At the HSE06 on r2SCAN+rVV10 geometries level, 4 layers of GaSe stacked AbbA CaaC AbbA BaaB (anion sites in capitals) (sites labeled bottom to top, uppercase for anions and lowercase for cations) (remark: not checked against measurements) shows a CBM weight on layer 1 from the bottom of 19 %, a CBM weight on layer 2 from the bottom of 32 %, a CBM weight on layer 3 from the bottom of 31 % and a CBM weight on layer 4 from the bottom of 18 %.

At the HSE06 on r2SCAN+rVV10 geometries level, 4L GaS (stacking sequence AbbA CaaC AccA CbbC, from the bottom) (sites labeled bottom to top, uppercase for anions and lowercase for cations) (remark: not checked against measurements) shows a CBM weight on layer 1 from the bottom of 9 %, a CBM weight on layer 2 from the bottom of 41 %, a CBM weight on layer 3 from the bottom of 41 % and a CBM weight on layer 4 from the bottom of 9 %.